First-principles data

| formula | functional | remark | energy of the substitutional Pd above the most stable state of Pd there [eV] | energy of the pair of substitutional Pd and a vacancy on Au sites above the most stable state of Pd there [eV] | energy of the Pd interstitial or interstitialcy above the most stable state of Pd there [eV] |
|---|---|---|---|---|---|
| intergranular diffusion of Pd in fcc Au along the (321)[-111] symmetric tilt CSL boundary (Σ7) | r2SCAN | this method missed its lab check | 0.00 | 0.34 | 0.62 |